Simulation summary

compound & symmetry & system & functional & remark & result \\
\hline
sodium tantalum arsenide NaTaAs2 & I-42d, no. 122 & - & HSE06 & - & frequency of the lowest Γ-point optical mode (negative values denote imaginary frequencies) 39.75 cm⁻¹ \\
SiSn & Pmma & - & r²SCAN & - & bulk modulus K 63 GPa \\
Ge2STe3 & Cm, no. 8 & - & HSE06+D3(BJ) & - & formation enthalpy -0.05 eV/atom \\
Mg3Zn4S7 & R3m & - & PBEsol & - & Debye temperature (elastic) 339.4 K \\
GaBP2 & P3m1, no. 156 & - & PET-OMAD-S+D3(BJ) (machine-learned potential) & - & isotropic shear modulus μ (Hill approximation) 66.90 GPa; VRH-averaged elastic modulus E 167.9 GPa; C11 195.5 GPa; C12 64.97 GPa; C13 55.44 GPa; C33 298.0 GPa \\
Cs2BiOF5 & I4mm, no. 107 & - & PBEsol & without LO-TO splitting & top zone-centre optical mode 671 cm⁻¹ \\
MnCo2Sn3 & Cmmm & +2% biaxial strain in the (100) plane, other dimensions held & HSE06 & doubtful: it relaxed to a cell whose proportions differ from the given one's by over 8% & magnetic moment per atom 1.22 Bohr magnetons per atom \\
Rb3K3OS2 & Fmm2, no. 42 & - & SevenNet-0 (machine-learned potential) & - & atomic volume 30.1 Å3/atom \\
lanthanum yttrium oxide La2Y2O & P4/mmm, no. 123 & - & PBEsol & - & mean density of states in a window of roughly ±0.4 eV centred on E_F 0.983 states/eV per atom; frequency of the highest optical mode at Γ in the computed cell 362.7 cm⁻¹ \\
CaLaPdAg & Amm2 & - & HSE06 & - & mean density of states in a window of roughly ±0.2 eV centred on E_F 0.565 states/eV per atom; average v_F 4.559 10⁵ m/s \\
ilmenite-type zinc metastannate & R-3, no. 148 & - & rigid-ion Morse (force field) & - & atomic volume 11.2 Å3/atom \\
Ti2Nb2Ru intermetallic & R-3m, no. 166 & - & r²SCAN & without LO-TO splitting & top zone-centre optical mode 272 cm⁻¹ \\